Rb2CsKAg4S4 (space group C2/m, #12) | CHGNet 0.3.0 (machine-learned potential) | volume 29 Å3/atom
ordered GaSb0.5P0.5 (space group P-4m2, #115) | r²SCAN+D3(BJ)-ATM | volume 24 Å3/atom